DFT results

Within r2SCAN, the Sr-Ag-Au compound Sr$_2$AgAu [Amm2] is found to have an elastic shear modulus of 16.9 GPa, an E of 43.9 GPa, a Poisson's ratio (μ) of 0.30, a density of 6.55 g/cc, a bulk modulus of 36.2 GPa and a universal anisotropy of 0.19.

Within r2SCAN, ordered La$_3$In$_{0.8}$Ga$_{0.2}$ [P4/mmm] is found to have an orbital-resolved DOS at E$_F$ for La 5d (eV⁻¹ per La atom) of 1.23, an orbital-resolved DOS at E$_F$ for La 4f (eV⁻¹ per La atom) of 0.13, an orbital-resolved DOS at E$_F$ for In 5s (eV⁻¹ per In atom) of 0.008, an orbital-resolved DOS at E$_F$ for In 5p (eV⁻¹ per In atom) of 0.62, an orbital-resolved DOS at E$_F$ for Ga 4s (eV⁻¹ per Ga atom) of 0.008 and an orbital-resolved DOS at E$_F$ for Ga 4p (eV⁻¹ per Ga atom) of 0.67.

Within HSE06, ordered Cs$_{0.625}$Rb$_{0.375}$Cl [R$\bar{3}$m] is found to have a calculated band gap of 6.2 eV.

Within r2SCAN, palladium indium sulfide (PdIn$_5$S$_8$) [F$\bar{4}$3m] is found to have an orbital-resolved DOS at E$_F$ for Pd 4d (eV⁻¹ per Pd atom) of 2.15, an orbital-resolved DOS at E$_F$ for In 5s (eV⁻¹ per In atom) of 0.031, an orbital-resolved DOS at E$_F$ for In 5p (eV⁻¹ per In atom) of 0.024 and an orbital-resolved DOS at E$_F$ for S 3p (eV⁻¹ per S atom) of 0.26.

Within r2SCAN, Au8Sn3 [C2/m] is found to have a formation enthalpy of 0.0 eV atom⁻¹.

magnesium nickel boride (MgNi$_{12}$B$_5$) [Immm] was studied in r2SCAN, where its density of states at the Fermi energy equals 0.43 per eV per atom.

Within r2SCAN, NbON [Fdd2] is found to have a formation enthalpy of -1.9 eV atom⁻¹.

Within r2SCAN, Zr2NiSi [Amm2] is found to have a NN Ni–Si separation of 2.37 angstrom, a NN Zr–Ni separation of 2.74 angstrom and a NN Zr–Si separation of 2.75 angstrom.

Within r²SCAN shifted to the HSE06 gap+SOC, ScSAt [Pmmn] is found to have a RI (long-wavelength limit) of 2.55, an electronic dielectric constant of 6.49, a real refractive index (589 nm) of 3.01, a Δn (long-wavelength limit) of 0.282, a birefringence (λ = 589 nm) of 0.628 and a lowest photon energy with direct absorption coefficient α$_{dir}$ ≥ 1 μm⁻¹ of 2.00 eV.

Within r2SCAN, Sm-type Tm is found to have an elastic modulus c$_{11}$ of 93.7 GPa, an elastic modulus c$_{12}$ of 28.9 GPa, an elastic modulus c$_{13}$ of 18.4 GPa, an elastic modulus c$_{33}$ of 90.9 GPa, an elastic modulus c$_{44}$ of 29.3 GPa and an elastic modulus c$_{14}$ of 5.3 GPa.

rubidium magnesium cadmium chloride (Rb$_3$Mg$_2$CdCl$_9$) [P$\bar{3}$m1] was studied in r²SCAN+rVV10, where its m$_h$ (∥ ab) equals 1.9 mₑ and its hole effective mass along the c axis equals 2.0 mₑ.

Within r2SCAN, the Pd-Au-Zn compound Pd$_6$AuZn$_5$ [Immm] is found to have an orbital-resolved DOS at E$_F$ for Pd 4d (eV⁻¹ per Pd atom) of 0.11, an orbital-resolved DOS at E$_F$ for Au 5d (eV⁻¹ per Au atom) of 0.075 and an orbital-resolved DOS at E$_F$ for Zn 3d (eV⁻¹ per Zn atom) of 0.006.